Simulation summary

## melt-quenched amorphous InGaZnO4 (quench rate 3 K/ps), In atom (bonded to 5 O; to 6 O without the defect; 2.52 Å from the defect) at an O vacancy (charge +2; the missing O was bonded to 2 In and 2 Ga; nearest metals Ga at 2.0 Å, Ga at 2.3 Å, In at 2.5 Å, In at 2.5 Å and Ga at 3.0 Å)
r2SCAN results
remark: not checked against measurements; a learned potential made the glass; without the cell's charged background, about 0.2 eV higher per unit of positive charge; with the core hole its sign may differ
ΔEB(In 1s, initial state) with respect to the pristine-film In average: 0.31 eV
In 1s binding energy shift in the initial-state approximation, relative to the same atom without the defect: 0.27 eV

## amorphous In-Zn oxide (In:Zn = 1:1), In atom (with a share of the trapped electrons; neighbours O at 2.21, 2.22, 2.24, 2.40 and 2.46 Å; nearest metal Zn at 3.02 Å; 2.93 Å from the defect) at interstitial H (charge -1; as a hydroxyl; nearest metals In at 2.6 Å, Zn at 2.6 Å, In at 2.6 Å, Zn at 2.7 Å and In at 2.9 Å)
r2SCAN results
remark: not checked against measurements; a learned potential made the glass; it may ionize in a larger cell; metals trap two of the electrons, and in HSE06 such forms are almost never as stable as charge +1; without the cell's charged background, about 0.2 eV higher per unit of positive charge; with the core hole its sign may differ
ΔEB(In 1s, initial state) with respect to the pristine-film In average: 0.47 eV
In 1s binding energy shift in the initial-state approximation, relative to the same atom without the defect: 0.34 eV

## amorphous phase of In-Ga-Zn-O with 4:1:1 cation stoichiometry, In atom (bonded to 5 O; to 6 O without the defect; 2.36 Å from the defect) at an O vacancy (charge +2; the missing O was bonded to 3 In and 1 Zn; nearest metals In at 2.4 Å, In at 2.4 Å, In at 2.5 Å, Zn at 2.5 Å and Zn at 3.2 Å)
r2SCAN results
remark: not checked against measurements; a learned potential made the glass; without the cell's charged background, about 0.2 eV higher per unit of positive charge; with the core hole its sign may differ
ΔEB(In 1s, initial state) with respect to the pristine-film In average: 0.51 eV
In 1s binding energy shift in the initial-state approximation, relative to the same atom without the defect: 0.34 eV

## amorphous In-Ga mixed oxide with a molar In-to-Ga ratio of 2:1, In atom (bonded to 5 O; 2.93 Å from the defect) at an O vacancy (charge +2; the missing O was bonded to 2 In and 1 Ga; nearest metals Ga at 1.8 Å, In at 2.5 Å, In at 2.6 Å, In at 2.9 Å and In at 3.4 Å)
r2SCAN results
remark: not checked against measurements; a learned potential made the glass; includes a lasting rearrangement of the glass; without the cell's charged background, about 0.2 eV higher per unit of positive charge; with the core hole its sign may differ
ΔEB(In 1s, initial state) with respect to the pristine-film In average: 0.09 eV
In 1s binding energy shift in the initial-state approximation, relative to the same atom without the defect: 0.12 eV

## amorphous In-Ga-Zn oxide (In:Ga:Zn = 2:1:1), In atom (bonded to 5 O; to 6 O without the defect; 2.43 Å from the defect) at an O vacancy (charge +2; the missing O was bonded to 2 In, 1 Ga and 1 Zn; nearest metals Zn at 2.2 Å, Ga at 2.4 Å, In at 2.4 Å, In at 2.6 Å and Zn at 3.5 Å)
r2SCAN results
remark: not checked against measurements; a learned potential made the glass; without the cell's charged background, about 0.2 eV higher per unit of positive charge; with the core hole its sign may differ
ΔEB(In 1s, initial state) with respect to the pristine-film In average: 0.09 eV
In 1s binding energy shift in the initial-state approximation, relative to the same atom without the defect: 0.37 eV

## amorphous In2O3, In atom (bonded to 6 O; 3.87 Å from the defect) at an O vacancy holding one H (charge -1; as H on metal; the missing O was bonded to 3 In; nearest metals In at 1.8 Å, In at 1.9 Å, In at 2.2 Å, In at 3.5 Å and In at 3.5 Å)
r2SCAN results
remark: not checked against measurements; a learned potential made the glass; it may ionize in a larger cell; metals trap two of the electrons, and in HSE06 such forms are almost never as stable as charge +1; without the cell's charged background, about 0.2 eV higher per unit of positive charge; with the core hole its sign may differ
ΔEB(In 1s, initial state) with respect to the pristine-film In average: -0.10 eV
In 1s binding energy shift in the initial-state approximation, relative to the same atom without the defect: 0.02 eV

## amorphous phase of In-Ga-Zn-O with 10:1:1 cation stoichiometry, In atom (bonded to 6 O; to 5 O without the defect; 2.89 Å from the defect) at interstitial H (charge +1; as a hydroxyl; nearest metals Ga at 2.4 Å, In at 2.6 Å, In at 2.9 Å, In at 3.1 Å and In at 3.3 Å)
r2SCAN results
remark: not checked against measurements; a learned potential made the glass; includes a lasting rearrangement of the glass; without the cell's charged background, about 0.2 eV higher per unit of positive charge; with the core hole its sign may differ
ΔEB(In 1s, initial state) with respect to the pristine-film In average: -0.24 eV
In 1s binding energy shift in the initial-state approximation, relative to the same atom without the defect: -0.13 eV

## amorphous In-Ga-Zn oxide (In:Ga:Zn = 5:1:3), In atom (bonded to 6 O; 2.84 Å from the defect) at an O vacancy holding two H (charge +2; as one H on metal and a hydroxyl; the missing O was bonded to 3 In and 1 Zn; nearest metals In at 2.1 Å, In at 2.1 Å, In at 2.6 Å, Zn at 2.7 Å and In at 3.6 Å)
r2SCAN results
remark: not checked against measurements; a learned potential made the glass; includes a lasting rearrangement of the glass; without the cell's charged background, about 0.2 eV higher per unit of positive charge; with the core hole its sign may differ
ΔEB(In 1s, initial state) with respect to the pristine-film In average: -0.02 eV
In 1s binding energy shift in the initial-state approximation, relative to the same atom without the defect: 0.21 eV